Simulation summary

Within rev-vdW-DF2, the CH3C(C)CH/Rh(111) adsorption system is found to have a closest C(ads)–Rh(surf) contact of 1.94 Å, a d_max(C-C) within the adsorbate of 1.50 Å and a carbon–hydrogen bond length in the adsorbate of 1.10 Å.